First-principles data

We ran PET-OMAD-S (machine-learned potential) on HgZnSeTe (P3m1) (under biaxial strain of -1.5% in the (001) plane) and found that its frequency of the lowest Γ-point optical mode (negative values denote imaginary frequencies) is 18.30 cm-1.

When PbCdSSe (P3m1) is calculated with DFT-PBEsol, the E_form is -0.53 eV/atom.

We ran r²SCAN+D3(BJ) on Y4Sb2S3 (P-3m1) and found that its E_form is -1.87 eV/atom.

We ran SevenNet-l3i5 (machine-learned potential) on RbMgTlF4 (I4mm) and found that its E_form is -2.87 eV/atom.

We ran DFT-r2SCAN on VNiInBr6 (P312) (remark: not the ground state) and found that its mass density is 4.760 g/cm³, its average nearest-neighbor distance is 2.604 Å, its unit-cell edge length a is 6.637 Å, its c is 6.438 Å and its average nearest-neighbor distance at the 6-coordinate Ni site is 2.550 Å.

When AuGeAs2 (C2/m) (pressurized to 5 GPa) is calculated with DFT-r2SCAN, the electronic density of states near the Fermi level (within about 0.2 eV) is 0.314 states/eV per atom and the average band velocity magnitude at EF is 9.696 10⁵ m/s.

We ran evGW0@r²SCAN on NaNCO (Cmcm) and found that its calculated direct gap Eg,dir is 8.821 eV.

We ran DFT-HSE06 on In4NP3 (R3m) and found that its electronic density of states near the Fermi level (within about 0.2 eV) is 0.029 states/eV per atom.

When CuAsS (Pmn21) is calculated with DFT-PBEsol, the electronic density of states near the Fermi level (within about 0.2 eV) is 0.366 states/eV per atom, the Voigt–Reuss–Hill shear modulus is 26.85 GPa, the polycrystalline Young's modulus (Hill) is 73.64 GPa, the isotropically averaged Drude plasma energy is 3.961 eV, the mean ρ0 × λ over crystal directions is 18.05 10⁻¹⁶ Ω m² and the Poisson's ratio (Hill) is 0.371.

When In7As2Sb5 (R3m) (+1.5% strain along the [11-20] axis, no transverse cell relaxation) is calculated with PET-MAD-S 1.6 (machine-learned potential), the frequency of the lowest Γ-point optical mode (negative values denote imaginary frequencies) is 20.94 cm-1.

When 1T-TaTe2 (P-3m1) is calculated with rVV10 (remark: without LO-TO splitting), the top zone-centre optical mode is 204 cm-1.

When GaMg3O (Pm-3m) is calculated with WC, the atomic volume is 15.6 Å³/atom.